Calculated properties

Task: estimate the HSE06 on r2SCAN geometries result for an In atom (bonded to 6 O; 2.78 Å from the defect) at interstitial H (charge -1; as a hydroxyl; nearest metals In at 2.5 Å, Ga at 2.6 Å, In at 2.8 Å, In at 2.8 Å and Zn at 2.9 Å) in a-InGaZnO₄ at a low density of 5.53 g/cm³ (remark: such values missed their lab check, which had only other elements; a learned potential made the glass; it may ionize in a larger cell; metals trap two of the electrons, and in HSE06 such forms are almost never as stable as charge +1).
Answer: indium-115 quadrupolar coupling C_Q 288 MHz